First-principles data

HSE12s predicts that the Au2PdSn4(0 1 0) surface (C2/m) (8.3-Å-thick slab) has a computed band gap of 0.0 eV.
GGA-PBEsol predicts that the Cu2GaNi3(1 0 0) surface (Cmmm) (11.0-Å-thick slab) has a computed band gap of 0.0 eV.